DFT results

triclinic CoBiBaO4 (#2) by r2SCAN+U -> average volume per atom 18.4 Å^3/atom
monoclinic Pd6Sr2Sb (#12) by r2SCAN -> average volume per atom 20.1 Å^3/atom
monoclinic Sn2In5 (#12) by r2SCAN -> average volume per atom 26.9 Å^3/atom
hexagonal PtSmAs (#194) by r2SCAN -> average volume per atom 21.0 Å^3/atom